Q: What does transition-state theory on r²SCAN+rVV10 give for bis(acetylacetonato)dicarbonylruthenium adsorbed on bare TiN(100) (1.78 nm² cell) (remark: not checked against measurements; the adsorbed molecule has a nearly broken bond)?
A: The Arrhenius activation energy of molecular desorption (250 °C) is 3.68 eV, the log10 of the prefactor of molecular desorption in s⁻¹ (250 °C) is 19.8, the log10 of the rate constant of molecular desorption in s⁻¹ (150 °C) is -24.0, the log10 of the rate constant of molecular desorption in s⁻¹ (250 °C) is -15.6, the log10 of the rate constant of molecular desorption in s⁻¹ (350 °C) is -9.9 and the log10 of the rate constant of molecular desorption in s⁻¹ (450 °C) is -5.9.